formula	system	method	remark	max. Hirshfeld spin on one terminal H atom at the central Sb	Hirshfeld spin population on the methylamido ligand
gaseous SbH2(NHMe)⁻	doublet, anion of: dihydrido(methylamido)antimony	ωB97X-D3(BJ)	the ion is at best metastable	0.10	0.27